Computed values

hybrid DFT (HSE06) run on BeZn4S3Te2 (space group R3m) finished: calculated minimum direct band gap = 1.430 eV
PET-OMat-S (machine-learned potential) run on Al5Ga2As5Sb2 (space group R3m) finished: E_f = -0.4 eV/atom
PBEsol+DMFT run on InAuTi (space group F-43m), in the HfAuIn lattice finished: calculated band gap = 0.3 eV
HSE12s run on LiScAuAl (space group F-43m) (remark: without LO-TO splitting) finished: highest phonon wavenumber at q = 0 (without LO–TO splitting) = 382 cm^-1